DFT results

InGaZnO4 with an amorphous structure, Zn atom (neighbours O at 1.97, 1.97, 1.99 and 1.99 Å; nearest metal Zn at 2.84 Å; 4.66 Å from the defect) at an O vacancy holding one H (charge 0; as H on metal; the missing O was bonded to 1 In, 1 Ga and 2 Zn; nearest metals Ga at 2.0 Å, Zn at 2.2 Å, In at 2.3 Å, Zn at 2.4 Å and In at 3.5 Å)
functional: HSE06 on r²SCAN geometries
remark: a learned potential made the glass; it may ionize in a larger cell; this form is never the stable one in HSE06
net s spin on the atom (in its PAW sphere): 0.006 electrons
net p spin on the atom (in its PAW sphere): 0.004 electrons
net d spin on the atom (in its PAW sphere): 0.000 electrons

MgAl2O4 spinel [#227], vanadium-for-Mg substitution
functional: r²SCAN with HSE06 band edges
remark: a further charge may be stable; this method missed its lab check
highest stable charge: 3 e